DFT results

Within CCSD(T)//ωB97X-D3(BJ), the gas-phase electron–SiOClBr collision process yielding the SiOBr⁺ fragment ion, a neutral Cl atom and 2 free electrons (remark: not checked against measurements) is found to have a thermochemical threshold energy at 0 K of 13.25 eV.
the electron-induced dipolar dissociation of gaseous RuF2Cl2 into F⁻ and RuFCl2⁺ was studied in ωB97M-V//ωB97X-D3(BJ) (remark: not checked against measurements; a ground state's spin is unsure), where its thermochemical threshold energy at 0 K equals 9.76 eV.
Within CCSD(T)//ωB97X-D3(BJ), the gas-phase dissociative ionization e⁻ + SiMe2(iBu) → SiMe2 + iBu⁺ (rearranged) + 2 e⁻ (remark: not checked against measurements) is found to have a thermochemical threshold energy at 0 K of 9.14 eV.
Within CCSD(T)//ωB97X-D3(BJ), the S⁺ + In + 2e⁻ channel in the electron ionization of gas-phase InS (remark: not checked against measurements) is found to have a thermochemical threshold energy at 0 K of 13.24 eV.
Within PBE0-D3(BJ)//ωB97X-D3(BJ), dissociative ionization of gaseous CoOBr2 by electron impact to give rearranged CoOBr⁺, neutral Br and 2 outgoing electrons (remark: not checked against measurements) is found to have a thermochemical threshold energy at 0 K of 11.46 eV.
the gas-phase dissociative ionization e⁻ + MgH(NEtMe) → Mg(NEtMe) + H⁺ + 2 e⁻ was studied in PBE0-D3(BJ)//ωB97X-D3(BJ) (remark: not checked against measurements), where its thermochemical threshold energy at 0 K equals 16.44 eV.
the gas-phase dissociative electron attachment e⁻ + TaO(OH)2 → Ta(OH)2 + O⁻ was studied in r²SCAN-D4//ωB97X-D3(BJ) (remark: not checked against measurements; a ground state's spin is unsure), where its thermochemical threshold energy at 0 K equals 6.58 eV.
the gas-phase dissociative electron attachment e⁻ + TaCl5(SMe2) → TaCl4(SMe2)⁻ + Cl was studied in r²SCAN-D4//ωB97X-D3(BJ) (remark: not checked against measurements), where its thermochemical threshold energy at 0 K equals 2.19 eV.
Within PBE0-D3(BJ)//ωB97X-D3(BJ), the gas-phase dissociative ionization e⁻ + InCl3(AsH3) → InCl3 + AsH3⁺ + 2 e⁻ (remark: not checked against measurements) is found to have a thermochemical threshold energy at 0 K of 10.31 eV.
the gas-phase DEA reaction TiCl(NH2) + e⁻ → Ti(NH2) + Cl⁻ was studied in B2GP-PLYP-D3(BJ)//ωB97X-D3(BJ) (remark: not checked against measurements), where its thermochemical threshold energy at 0 K equals 1.59 eV.
the gas-phase ion-pair formation e⁻ + AsN → As⁻ + N⁺ + e⁻ (parent molecule: arsenic mononitride) was studied in CCSD(T)//ωB97X-D3(BJ) (remark: not checked against measurements), where its thermochemical threshold energy at 0 K equals 18.54 eV.
the gas-phase dissociative electron attachment e⁻ + RuF → Ru + F⁻ was studied in B2GP-PLYP-D3(BJ)//ωB97X-D3(BJ) (remark: not checked against measurements; includes a large, rough spin-orbit shift; an atom's spin-orbit lowering may be too small), where its thermochemical threshold energy at 0 K equals 0.91 eV.
Within B2GP-PLYP-D3(BJ)//ωB97X-D3(BJ), the gas-phase dissociative ionization e⁻ + BH2(OMe) → BH(OMe) + H⁺ + 2 e⁻ (remark: not checked against measurements) is found to have a thermochemical threshold energy at 0 K of 17.94 eV.
Within r²SCAN-D4//ωB97X-D3(BJ), SiFBr⁻ formation by electron attachment to gas-phase SiOFBr with loss of a neutral oxygen atom (remark: not checked against measurements) is found to have a thermochemical threshold energy at 0 K of 4.47 eV.
Within ωB97M-V//ωB97X-D3(BJ), the polar dissociation of an isolated As(OH)2 molecule to As(OH)⁺ and OH⁻ by electron impact (remark: not checked against measurements) is found to have a thermochemical threshold energy at 0 K of 10.16 eV.
the gas-phase dissociative electron attachment e⁻ + MoO(NMe2) → Mo(NMe2)⁻ + O was studied in CCSD(T)//ωB97X-D3(BJ) (remark: not checked against measurements; some of this molecule's thresholds have a large triples correction), where its thermochemical threshold energy at 0 K equals 6.13 eV.
Within ωB97M-V//ωB97X-D3(BJ), the gas-phase dissociative ionization e⁻ + Ru(CO)2(PF3) → Ru(CO)2 + PF3⁺ + 2 e⁻ (remark: not checked against measurements) is found to have a thermochemical threshold energy at 0 K of 12.93 eV.
the gas-phase dissociative ionization e⁻ + SiH2(SiMe3) → SiH(SiMe3) + H⁺ + 2 e⁻ was studied in ωB97M-V//ωB97X-D3(BJ) (remark: not checked against measurements), where its thermochemical threshold energy at 0 K equals 16.48 eV.
Within r²SCAN-D4//ωB97X-D3(BJ), the gas-phase dissociative electron attachment e⁻ + EtCOMe → CH3CO⁻ + C2H5 (parent molecule: 2-butanone) (remark: not checked against measurements) is found to have a thermochemical threshold energy at 0 K of 2.96 eV.
Within PBE0-D3(BJ)//ωB97X-D3(BJ), the gas-phase DEA reaction ScO(OH) + e⁻ → Sc(OH) + O⁻ (remark: not checked against measurements) is found to have a thermochemical threshold energy at 0 K of 5.25 eV.
the gas-phase dissociative electron attachment e⁻ + B(tBu)Cl2 → BCl2⁻ + tBu was studied in PBE0-D3(BJ)//ωB97X-D3(BJ) (remark: not checked against measurements), where its thermochemical threshold energy at 0 K equals 2.73 eV.
Within r²SCAN-D4//ωB97X-D3(BJ), the gas-phase dissociative electron attachment e⁻ + RhCl(CO)2 → RhCl(CO)⁻ + CO (remark: not checked against measurements) is found to have a thermochemical threshold energy at 0 K of -0.57 eV.
Within ωB97M-V//ωB97X-D3(BJ), electron ionization of gaseous V(OH)2 with neutral loss of V(OH) to leave OH⁺ and 2 free electrons (remark: not checked against measurements) is found to have a thermochemical threshold energy at 0 K of 18.11 eV.
Within ωB97M-V//ωB97X-D3(BJ), the gas-phase dissociative electron attachment e⁻ + Zr(NCO)(OMe)3 → Zr(OMe)3 + NCO⁻ (remark: not checked against measurements) is found to have a thermochemical threshold energy at 0 K of 1.74 eV.
the gas-phase dissociative ionization e⁻ + Me-amd → CH3NC(CH3)NCH2 + H⁺ + 2 e⁻ (parent molecule: the neutral radical of the N,N'-dimethylacetamidinato ligand) was studied in r²SCAN-D4//ωB97X-D3(BJ) (remark: not checked against measurements), where its thermochemical threshold energy at 0 K equals 15.56 eV.
Within ωB97M-V//ωB97X-D3(BJ), the gas-phase dissociative ionization e⁻ + AsOCl → AsO + Cl⁺ + 2 e⁻ (remark: not checked against measurements) is found to have a thermochemical threshold energy at 0 K of 16.42 eV.
Within B2GP-PLYP-D3(BJ)//ωB97X-D3(BJ), the gas-phase dissociative electron attachment e⁻ + MoO2(acac) → MoO2⁻ + acac (acac: acetylacetonato) (remark: not checked against measurements) is found to have a thermochemical threshold energy at 0 K of 3.50 eV.
the gas-phase dissociative electron attachment e⁻ + MnOBr2 → MnBr2 + O⁻ was studied in CCSD(T)//ωB97X-D3(BJ) (remark: not checked against measurements; some of this molecule's thresholds have a large triples correction; spin-contaminated), where its thermochemical threshold energy at 0 K equals 1.00 eV.
the gas-phase dissociative ionization e⁻ + C2H3Cl → CHCl⁺ + CH2 + 2 e⁻ (parent molecule: chloroethylene) was studied in CCSD(T)//ωB97X-D3(BJ), where its thermochemical threshold energy at 0 K equals 16.16 eV.
the gas-phase dissociative ionization e⁻ + Pt(O2CH)2 → Pt(O2CH) + O2CH⁺ (rearranged) + 2 e⁻ was studied in PBE0-D3(BJ)//ωB97X-D3(BJ) (remark: not checked against measurements), where its thermochemical threshold energy at 0 K equals 12.23 eV.
the gas-phase dissociative electron attachment e⁻ + TaEtCl2 → TaCl2 + C2H5⁻ was studied in B2GP-PLYP-D3(BJ)//ωB97X-D3(BJ) (remark: not checked against measurements; a ground state's spin is unsure), where its thermochemical threshold energy at 0 K equals 3.22 eV.
the gas-phase dissociative electron attachment e⁻ + TeMe(SH) → Te(SH) + CH3⁻ was studied in CCSD(T)//ωB97X-D3(BJ) (remark: not checked against measurements), where its thermochemical threshold energy at 0 K equals 2.11 eV.